Within r²SCAN+U, BaYbCo<sub>4</sub>O<sub>7</sub> (Cc) is found to have an electrons per atom (filled shells, Co 3d) of 7.1, a band centre from the valence band top (filled shells, Co 3d) of -3.29 eV, an electrons per atom (filled shells, O 2p) of 5.2 and a band centre from the valence band top (filled shells, O 2p) of -3.33 eV.

K<sub>2</sub>CuAsCl<sub>6</sub> (C2) was studied in r²SCAN+rVV10, where its electrons per atom (filled shells, As 4p) equals 2.2, its electrons per atom (filled shells, Cl 3p) equals 5.5 and its band centre from the valence band top (filled shells, Cl 3p) equals -3.84 eV.

Within r2SCAN, Ti<sub>4</sub>Ta<sub>2</sub>Al<sub>3</sub>N<sub>3</sub> (C2/c) is found to have an electrons per atom (filled shells, Ti 3d) of 2.8, a band centre from the Fermi level (filled shells, Ti 3d) of -2.58 eV, an electrons per atom (filled shells, Ta 5d) of 3.7, a band centre from the Fermi level (filled shells, Ta 5d) of -3.25 eV, an electrons per atom (filled shells, Al 3p) of 2.3 and a band centre from the Fermi level (filled shells, Al 3p) of -3.26 eV.

La<sub>5</sub>IrS<sub>4</sub> (I4/m) was studied in r²SCAN+rVV10, where its electrons per atom (filled shells, S 3p) equals 4.5 and its band centre from the Fermi level (filled shells, S 3p) equals -4.33 eV.

BaNbF7 (P21/m) was studied in r2SCAN, where its electrons per atom (filled shells, Ba 5p) equals 6.0, its band centre from the valence band top (filled shells, Ba 5p) equals -8.32 eV, its electrons per atom (filled shells, Nb 4d) equals 2.1, its band centre from the valence band top (filled shells, Nb 4d) equals -3.49 eV, its electrons per atom (filled shells, F 2p) equals 5.6 and its band centre from the valence band top (filled shells, F 2p) equals -1.69 eV.

Within r²SCAN+rVV10, BaAu<sub>2</sub>BiSb (P4/nmm) is found to have an electrons per atom (filled shells, Ba 5p) of 6.0, a band centre from the Fermi level (filled shells, Ba 5p) of -13.94 eV, an electrons per atom (filled shells, Au 5d) of 9.7, a band centre from the Fermi level (filled shells, Au 5d) of -4.78 eV, an electrons per atom (filled shells, Bi 6s) of 1.9 and a band centre from the Fermi level (filled shells, Bi 6s) of -11.07 eV.

Within r²SCAN+rVV10, VSbF<sub>10</sub> (P-1) is found to have an electrons per atom (filled shells, F 2p) of 5.5 and a band centre from the valence band top (filled shells, F 2p) of -1.89 eV.

KLaMo<sub>2</sub>O<sub>8</sub> (P-3m1) was studied in r2SCAN, where its electrons per atom (filled shells, K 3p) equals 6.0, its band centre from the valence band top (filled shells, K 3p) equals -10.74 eV, its electrons per atom (filled shells, La 5d) equals 1.0, its band centre from the valence band top (filled shells, La 5d) equals -2.25 eV, its electrons per atom (filled shells, La 4f) equals 0.2 and its band centre from the valence band top (filled shells, La 4f) equals -1.28 eV.

CaLaAu (P-62m) was studied in r2SCAN, where its electrons per atom (filled shells, La 5d) equals 2.5, its band centre from the Fermi level (filled shells, La 5d) equals -1.38 eV, its electrons per atom (filled shells, La 4f) equals 0.1, its band centre from the Fermi level (filled shells, La 4f) equals -1.50 eV, its electrons per atom (filled shells, Au 5d) equals 9.7 and its band centre from the Fermi level (filled shells, Au 5d) equals -4.79 eV.

C<sub>6</sub>H<sub>12</sub>N<sub>2</sub>NiO<sub>6</sub> (P2<sub>1</sub>) was studied in r²SCAN+U+rVV10, where its electrons per atom (filled shells, N 2p) equals 4.1, its band centre from the valence band top (filled shells, N 2p) equals -5.49 eV, its electrons per atom (filled shells, H 1s) equals 0.6, its band centre from the valence band top (filled shells, H 1s) equals -6.19 eV, its electrons per atom (filled shells, Ni 3d) equals 8.2 and its band centre from the valence band top (filled shells, Ni 3d) equals -3.01 eV.

CuAu<sub>3</sub> (Pm-3m) was studied in r2SCAN, where its electrons per atom (filled shells, Cu 3d) equals 9.8, its band centre from the Fermi level (filled shells, Cu 3d) equals -2.30 eV, its electrons per atom (filled shells, Au 5d) equals 9.7 and its band centre from the Fermi level (filled shells, Au 5d) equals -4.65 eV.

Within r²SCAN+U, Ba<sub>2</sub>NpO<sub>2</sub>(PO<sub>4</sub>)<sub>2</sub> (C2/m) is found to have an electrons per atom (filled shells, Ba 5p) of 6.0, a band centre from the valence band top (filled shells, Ba 5p) of -10.18 eV, an electrons per atom (filled shells, Np 6d) of 1.7, a band centre from the valence band top (filled shells, Np 6d) of -3.61 eV, an electrons per atom (filled shells, Np 5f) of 3.7 and a band centre from the valence band top (filled shells, Np 5f) of -1.43 eV.

double perovskite Sr<sub>2</sub>DySbO<sub>6</sub> was studied in r2SCAN, where its electrons per atom (filled shells, Dy 5d) equals 1.3, its band centre from the valence band top (filled shells, Dy 5d) equals -2.16 eV, its electrons per atom (filled shells, Sb 5s) equals 0.7, its band centre from the valence band top (filled shells, Sb 5s) equals -7.00 eV, its electrons per atom (filled shells, Sb 5p) equals 1.1 and its band centre from the valence band top (filled shells, Sb 5p) equals -3.81 eV.

CuAg<sub>2</sub>Zn<sub>4</sub> (C2/m) was studied in r2SCAN, where its electrons per atom (filled shells, Cu 3d) equals 9.8, its band centre from the Fermi level (filled shells, Cu 3d) equals -3.19 eV, its electrons per atom (filled shells, Ag 4d) equals 9.9, its band centre from the Fermi level (filled shells, Ag 4d) equals -5.26 eV, its electrons per atom (filled shells, Zn 3d) equals 10 and its band centre from the Fermi level (filled shells, Zn 3d) equals -7.79 eV.

La<sub>8</sub>As<sub>3</sub>Se<sub>5</sub> (R-3m) was studied in r²SCAN+rVV10, where its electrons per atom (filled shells, La 5d) equals 2.0, its electrons per atom (filled shells, La 4f) equals 0.2, its band centre from the Fermi level (filled shells, La 4f) equals -2.36 eV, its electrons per atom (filled shells, As 4s) equals 1.4, its band centre from the Fermi level (filled shells, As 4s) equals -10.65 eV and its electrons per atom (filled shells, As 4p) equals 3.7.

Ca2Au4Zn3Ge (P-4m2) was studied in r2SCAN, where its electrons per atom (filled shells, Ge 4p) equals 3.6 and its band centre from the Fermi level (filled shells, Ge 4p) equals -3.27 eV.

Y<sub>2</sub>ZnIn<sub>2</sub> (Amm2) was studied in r2SCAN, where its electrons per atom (filled shells, Y 4d) equals 2.2, its band centre from the Fermi level (filled shells, Y 4d) equals -1.77 eV, its electrons per atom (filled shells, Zn 3d) equals 9.9, its band centre from the Fermi level (filled shells, Zn 3d) equals -7.36 eV, its electrons per atom (filled shells, In 5s) equals 1.2 and its band centre from the Fermi level (filled shells, In 5s) equals -5.84 eV.

Within r2SCAN, Mg<sub>3</sub>In<sub>2</sub>Sn<sub>2</sub> (C2/m) is found to have an electrons per atom (filled shells, Sn 5p) of 3.4 and a band centre from the Fermi level (filled shells, Sn 5p) of -2.34 eV.

Within r2SCAN, CaYCu<sub>10</sub> (Pmmm) is found to have an electrons per atom (filled shells, Y 4d) of 2.3, a band centre from the Fermi level (filled shells, Y 4d) of -2.83 eV, an electrons per atom (filled shells, Cu 3d) of 9.8 and a band centre from the Fermi level (filled shells, Cu 3d) of -3.18 eV.

Within r2SCAN, Sc<sub>2</sub>Ru<sub>3</sub>Cu (R-3m) is found to have an electrons per atom (filled shells, Sc 3d) of 1.8, a band centre from the Fermi level (filled shells, Sc 3d) of -2.18 eV, an electrons per atom (filled shells, Ru 4d) of 7.4, a band centre from the Fermi level (filled shells, Ru 4d) of -2.77 eV, an electrons per atom (filled shells, Cu 3d) of 9.6 and a band centre from the Fermi level (filled shells, Cu 3d) of -3.58 eV.

Mg<sub>3</sub>Pt<sub>2</sub>Zn<sub>4</sub> (P-3m1) was studied in r2SCAN, where its electrons per atom (filled shells, Pt 5d) equals 9.4, its band centre from the Fermi level (filled shells, Pt 5d) equals -3.58 eV, its electrons per atom (filled shells, Zn 3d) equals 10 and its band centre from the Fermi level (filled shells, Zn 3d) equals -7.75 eV.

SrTiTeO<sub>6</sub> (P312) was studied in r2SCAN, where its electrons per atom (filled shells, O 2p) equals 5.0 and its band centre from the valence band top (filled shells, O 2p) equals -1.80 eV.

Within r²SCAN+rVV10, Cs<sub>2</sub>Re<sub>2</sub>S<sub>5</sub> (R-3c) is found to have an electrons per atom (filled shells, Cs 5p) of 6.0, a band centre from the valence band top (filled shells, Cs 5p) of -8.61 eV, an electrons per atom (filled shells, Re 5d) of 5.5, a band centre from the valence band top (filled shells, Re 5d) of -4.08 eV, an electrons per atom (filled shells, S 3p) of 4.6 and a band centre from the valence band top (filled shells, S 3p) of -3.66 eV.

Within r2SCAN, Sr3RhZn3 (C2/m) is found to have an electrons per atom (filled shells, Rh 4d) of 9.0, a band centre from the Fermi level (filled shells, Rh 4d) of -1.86 eV, an electrons per atom (filled shells, Zn 3d) of 10 and a band centre from the Fermi level (filled shells, Zn 3d) of -7.24 eV.

La<sub>5</sub>Ag<sub>2</sub>Sn (I4/mcm) was studied in r2SCAN, where its electrons per atom (filled shells, Sn 5s) equals 1.4, its band centre from the Fermi level (filled shells, Sn 5s) equals -7.13 eV, its electrons per atom (filled shells, Sn 5p) equals 3.0 and its band centre from the Fermi level (filled shells, Sn 5p) equals -1.80 eV.

CaFeOSe (Cmc2<sub>1</sub>) was studied in r2SCAN, where its electrons per atom (filled shells, Fe 3d) equals 6.3, its band centre from the valence band top (filled shells, Fe 3d) equals -2.94 eV, its electrons per atom (filled shells, O 2p) equals 5.3, its band centre from the valence band top (filled shells, O 2p) equals -4.93 eV, its electrons per atom (filled shells, Se 4p) equals 5.2 and its band centre from the valence band top (filled shells, Se 4p) equals -3.15 eV.

Fe<sub>2</sub>ZrAl (Pmma) was studied in r2SCAN, where its electrons per atom (filled shells, Fe 3d) equals 6.8, its band centre from the Fermi level (filled shells, Fe 3d) equals -2.48 eV, its electrons per atom (filled shells, Zr 4d) equals 3.2, its band centre from the Fermi level (filled shells, Zr 4d) equals -2.13 eV, its electrons per atom (filled shells, Al 3p) equals 2.5 and its band centre from the Fermi level (filled shells, Al 3p) equals -2.92 eV.

Within r2SCAN, La<sub>2</sub>Cu<sub>4</sub>AuSn<sub>3</sub> (P-4m2) is found to have an electrons per atom (filled shells, Au 5d) of 9.7, a band centre from the Fermi level (filled shells, Au 5d) of -4.81 eV, an electrons per atom (filled shells, Sn 5s) of 1.4, a band centre from the Fermi level (filled shells, Sn 5s) of -7.72 eV, an electrons per atom (filled shells, Sn 5p) of 3.2 and a band centre from the Fermi level (filled shells, Sn 5p) of -2.70 eV.

KCeCdCl6 (P-31c) was studied in r²SCAN+U, where its electrons per atom (filled shells, K 3p) equals 6.0, its band centre from the valence band top (filled shells, K 3p) equals -12.97 eV, its electrons per atom (filled shells, Ce 5d) equals 1.5, its electrons per atom (filled shells, Ce 4f) equals 1.2, its band centre from the valence band top (filled shells, Ce 4f) equals -0.22 eV and its electrons per atom (filled shells, Cd 4d) equals 10.

SnTe<sub>2</sub> (tin ditelluride) (P-3m1) was studied in r²SCAN+rVV10, where its electrons per atom (filled shells, Sn 5s) equals 1.4, its band centre from the Fermi level (filled shells, Sn 5s) equals -7.56 eV, its electrons per atom (filled shells, Sn 5p) equals 2.3, its electrons per atom (filled shells, Te 5s) equals 1.8, its band centre from the Fermi level (filled shells, Te 5s) equals -10.75 eV and its electrons per atom (filled shells, Te 5p) equals 4.2.

Within r2SCAN, NbW<sub>6</sub>Mo (Cmmm) is found to have an electrons per atom (filled shells, Nb 4d) of 4.3, a band centre from the Fermi level (filled shells, Nb 4d) of -2.78 eV, an electrons per atom (filled shells, W 5d) of 4.9, a band centre from the Fermi level (filled shells, W 5d) of -2.95 eV, an electrons per atom (filled shells, Mo 4d) of 5.2 and a band centre from the Fermi level (filled shells, Mo 4d) of -3.01 eV.

Within r2SCAN, Ag<sub>2</sub>CdGaF<sub>8</sub> (P2/m) is found to have an electrons per atom (filled shells, Ag 4d) of 9.6, a band centre from the valence band top (filled shells, Ag 4d) of -1.71 eV, an electrons per atom (filled shells, Cd 4d) of 10, a band centre from the valence band top (filled shells, Cd 4d) of -6.69 eV, an electrons per atom (filled shells, Ga 4s) of 0.4 and a band centre from the valence band top (filled shells, Ga 4s) of -7.11 eV.